Simulation summary

Calculations on the reaction Ru(PhEt)(Et-chd) → Ru(PhEt)* + Et-chd (Ru(PhEt)(Et-chd) = (1-ethyl-1,4-cyclohexadiene)(ethylbenzene)ruthenium) on β-Si3N4(0001) with 6.0 OH and 6.0 NH per nm² (1.50 nm² cell, gas at 10 Pa) with transition-state theory on rev-vdW-DF2//r²SCAN+rVV10 (remark: this method missed its lab check on sticking probabilities; a lower path may exist; from a constrained structure, not a true saddle; the slab has a lower form; with estimated vibrations) yield a log10 of the net rate per site in s⁻¹ at 150 °C, for this reaction in the absence of competing ones of -29.7, a log10 of the net rate per site in s⁻¹ at 250 °C, for this reaction in the absence of competing ones of -24.5, a log10 of the net rate per site in s⁻¹ at 350 °C, for this reaction in the absence of competing ones of -20.9 and a log10 of the net rate per site in s⁻¹ at 450 °C, for this reaction in the absence of competing ones of -18.4.
With transition-state theory on HSE06-D3(BJ)//r²SCAN+rVV10, we obtain for the reaction O-H* + Ti(NMe2)4 → O-Ti(NMe2)3* + HNMe2 (Ti(NMe2)4 = tetrakis(dimethylamido)titanium) at a full inhibitor layer of bis(dimethylamino)dimethylsilane (bound by SiMe2(NMe2)2 + H* → SiC4H12N* + C2H7N; 2.1 per nm²) on amorphous SiO2 with 4.1 OH/nm² (at a gas pressure of 10 Pa, in a 1.45 nm² simulation cell) (remark: not checked against measurements; an unconfirmed saddle; one patch of a glass that a learned potential made; the slab has a lower form; with estimated vibrations) a log10 of the net rate per site in s⁻¹ at 150 °C, for this reaction in the absence of competing ones of -3.7, a log10 of the net rate per site in s⁻¹ at 250 °C, for this reaction in the absence of competing ones of -3.7 and a log10 of the net rate per site in s⁻¹ at 350 °C, for this reaction in the absence of competing ones of -3.7.
With transition-state theory on optB88-vdW//r²SCAN+rVV10, we obtain for the reaction HfCp2Cl2 → Hf(C5H5)2Cl* + Cl* (HfCp2Cl2 = dichlorobis(cyclopentadienyl)hafnium) on Ru (0001), bare (at a gas pressure of 10 Pa, in a 1.01 nm² simulation cell) (remark: r2SCAN+rVV10 missed its lab check on sticking probabilities; a higher saddle may lie on the way; other bonds change too) a log10 of the net rate per site in s⁻¹ at 150 °C, for this reaction in the absence of competing ones of 4.1, a log10 of the net rate per site in s⁻¹ at 250 °C, for this reaction in the absence of competing ones of 3.9, a log10 of the net rate per site in s⁻¹ at 350 °C, for this reaction in the absence of competing ones of 2.0 and a log10 of the net rate per site in s⁻¹ at 450 °C, for this reaction in the absence of competing ones of -0.2.
With transition-state theory on ωB97M-V//r²SCAN+rVV10, we obtain for the reaction O-H* + Ru(tmm)(CO)3 → O-Ru(CO)3(tmm·H)* (Ru(tmm)(CO)3 = tricarbonyl(trimethylenemethane)ruthenium) on amorphous Al2O3 with 7.2 OH/nm² (at a gas pressure of 10 Pa, in a 1.11 nm² simulation cell) (remark: r2SCAN+rVV10 missed its lab check on sticking probabilities; a lower path may exist; one patch of a glass that a learned potential made; the product can fall back, so it assumes a further step that takes 1 s; the slab has a lower form; with estimated vibrations) a log10 of the net rate per site in s⁻¹ at 150 °C, for this reaction in the absence of competing ones of -10.6, a log10 of the net rate per site in s⁻¹ at 250 °C, for this reaction in the absence of competing ones of -11.3, a log10 of the net rate per site in s⁻¹ at 350 °C, for this reaction in the absence of competing ones of -11.7 and a log10 of the net rate per site in s⁻¹ at 450 °C, for this reaction in the absence of competing ones of -12.0.
With transition-state theory on rev-vdW-DF2//r²SCAN+rVV10, we obtain for the reaction SiH3(NiPr2) → SiH2(NiPr2)* + H* (SiH3(NiPr2) = (diisopropylamino)silane) at a full inhibitor layer of aniline (bound by aniline → C6H6N* + ½ H2; 2.0 per nm²) on W (110), bare (at a gas pressure of 10 Pa, in a 1.48 nm² simulation cell) (remark: not checked against measurements; assumes that the H is carried off; with estimated vibrations) a log10 of the net rate per site in s⁻¹ at 150 °C, for this reaction in the absence of competing ones of 4.3, a log10 of the net rate per site in s⁻¹ at 250 °C, for this reaction in the absence of competing ones of 4.3 and a log10 of the net rate per site in s⁻¹ at 350 °C, for this reaction in the absence of competing ones of 4.3.